Calculated properties

We ran r2SCAN ΔSCF on r2SCAN+rVV10 geometries on a Cl atom (in Cl3Zr; bonded to Zr; accepting an H bond from O; one of 3 alike) of the adsorbed product of the step O-SiMe3* + ZrCl4 → O-ZrCl3* + SiMe3Cl (earlier: SiMe3(NMe2) binds at O-H and loses NMe2 as HNMe2) on α-cristobalite SiO2(101) surface with 4.9 single silanol groups per nm² (coverage 0.61 per nm²) (remark: its lab check passed, but had no case like this; the product may have lower forms) and found that its core-level Cl 2p3/2 binding energy (from the vacuum level of the adsorbate-free surface, calibrated to one measured line) is 204.75 eV.
When CH3 on clean Mo(110) (coverage 0.89 per nm², intact) is calculated with rev-vdW-DF2, the shortest bond from adsorbate C to surface Mo is 2.29 Å.
When the reaction CoCp2 → C10H9Co* + H* (by C-H scission; CoCp2 = bis(cyclopentadienyl)cobalt) at a full inhibitor layer of acetylacetone (enol) (bound by Hacac → C5H7O2* + ½ H2; 2.7 per nm²) on pristine Co(0001) (1.47 nm² cell) is calculated with r2SCAN+rVV10 (remark: the inhibitors move aside, over an unknown barrier), the reacting C-H distance at the transition state is 1.61 Å, the reacting H-Co distance at the transition state is 1.52 Å and the reacting C-Co distance at the transition state is 1.98 Å.
We ran RPBE//rev-vdW-DF2 on an adsorbed layer of SiH3 on Si-terminated NbSi2(10-12) (1.53 nm² cell) (remark: not checked against measurements) and found that its mean formation energy per adsorbate (0.7 per nm², against SiH4(g) and H2(g)) is -0.41 eV, its mean formation energy per adsorbate (2.6 per nm², against SiH4(g) and H2(g)) is -0.42 eV, its mean formation energy per adsorbate (3.9 per nm², against SiH4(g) and H2(g)) is -0.34 eV, its mean formation energy per adsorbate (5.2 per nm², against SiH4(g) and H2(g)) is -0.29 eV, its mean formation energy per adsorbate (6.5 per nm², against SiH4(g) and H2(g)) is -0.12 eV and its mean formation energy per adsorbate (7.8 per nm², against SiH4(g) and H2(g)) is 0.04 eV.